Compound & Symmetry & System & experimental value & Method & Result \\
\hline
InP & - & -1.5% biaxial strain in the (001) plane & unstrained InP (F-43m): bulk modulus = 72.9 GPa & DFT-PBEsol & K$_0$ 71 GPa \\
wurtzite AlN & P63mc & +3% uniaxial strain along [11-20] & unstrained AlN (2H, P63mc): band gap = 6.2 eV (direct) & DFT-HSE06 & calculated smallest direct gap 5.305 eV \\